Computed values

* IrCrCaGe₂ (space group I4̄m2): LDA frequency of the lowest Γ-point optical mode (negative values denote imaginary frequencies) 84.80 cm⁻¹